We ran r2SCAN meta-GGA on CeIrGe (Pnma) and found that its net spin moment is 0.29 Bohr magnetons per atom.
When Hf4NbC4 (I4/m) is calculated with r2SCAN meta-GGA, the unscreened plasma energy of the conduction electrons is 3.82 eV, the smallest eigenvalue of the unscreened plasma frequency tensor is 3.33 eV, the position of the lowest plasmon resonance is 21.30 eV, the absorptance averaged over the solar spectrum in the opaque limit is 50 %, the VLT (10 nm film) is 33 % and the hyperbolic bandwidth is 0.00 eV.
We ran r2SCAN meta-GGA on La2Mg4NiRu (Amm2) and found that its CIE 1976 lightness is 80, its redness (a*) is 0.00, its CIELAB b* is -1 and its chroma C* is 1.
When YCoPdGe2 (I-4m2) is calculated with r2SCAN meta-GGA, the E_form is -0.69 eV atom⁻¹.
When CsCu3S2 (P-3m1) is calculated with r2SCAN+rVV10, the modulus of rigidity is 10.4 GPa, the E-modulus is 26.9 GPa, the Poisson's ratio (μ) is 0.29, the density is 4.09 g/cm³, the hydrostatic bulk modulus is 20.1 GPa and the A^U is 6.5.
When KCo(SO4)2 (P-1) is calculated with r2SCAN+U, the theoretical direct gap E_g^dir is 1.44 eV.
When NaY2SbO6 (R3) is calculated with r2SCAN meta-GGA, the formation energy relative to the convex hull is 63 meV per atom, the energy of cohesion is 5.70 eV atom⁻¹, the density is 5.11 g/cm³ and the formation energy per atom including spin-orbit coupling is -2.802 eV atom⁻¹.
We ran r2SCAN+U+rVV10 on Mn(PF6)2 (P-1) and found that its separation of the two highest valence bands in the VBM spin channel is 0.03 eV.
We ran r2SCAN meta-GGA on BaCoRhGe2 (I-4m2) and found that its per-atom electron population of the occupied Ge(4s) states is 1.6, its DOS-weighted average of E − E_F over occupied Ge 4s states is -8.90 eV, its per-atom electron population of the occupied Ge(4p) states is 3.1 and its DOS-weighted average of E − E_F over occupied Ge 4p states is -3.07 eV.
We ran r2SCAN meta-GGA on Nd5Cu5O13 (P2/m) and found that its Bader volume averaged over Nd sites is 15.7 Å^3, its Bader volume averaged over Cu sites is 8.8 Å^3 and its Bader volume averaged over O sites is 11.3 Å^3.
We ran r2SCAN+rVV10 on C22H22CoN4O6 (P-1) and found that its bulk elastic modulus is 16 GPa.
When FeMoO4 (P2_1/c) is calculated with r2SCAN+U, the net spin moment is 0.00 Bohr magnetons per atom.